crystal, space group, method, remark, maximum zone-center phonon frequency (no LO-TO splitting) [1/cm]
Rb₂S₄W, #62, r2SCAN+rVV10, without LO-TO splitting, 497
BeCdGe2P4, I-4, r2SCAN, without LO-TO splitting, 520